| Compound | System | Functional | Remark | Result |
|---|---|---|---|---|
| freestanding (001)-oriented ZrO2 thin film 8 cation layers thick, cut from the ferroelectric orthorhombic Pca2_1 phase | polarized along c, with F⁻ adsorbates on the positive surface and fluorine substituted for oxygen on the negative, each at a coverage of 1 per 27 Å² | r²SCAN+rVV10 | not checked against measurements | effective coordination number in cation layer 1, counted from the positively polarized surface 5.4; effective coordination number in cation layer 2, counted from the positively polarized surface 6.9; effective coordination number in cation layer 3, counted from the positively polarized surface 6.8; effective coordination number in cation layer 4, counted from the positively polarized surface 6.8; effective coordination number in cation layer 5, counted from the positively polarized surface 6.8; effective coordination number in cation layer 6, counted from the positively polarized surface 6.8 |
| a free-standing (111) film of 4 cation layers cut from polar orthorhombic (Pca21) HfO2 | polar axis c, with 1 × (OH⁻ added on the positive face and H⁺ added on the negative face) per 45 Å² cell | r²SCAN+rVV10 | not checked against measurements | effective coordination number in cation layer 1, counted from the positively polarized surface 6.1; effective coordination number in cation layer 2, counted from the positively polarized surface 6.8; effective coordination number in cation layer 3, counted from the positively polarized surface 6.8; effective coordination number in cation layer 4, counted from the positively polarized surface 5.9 |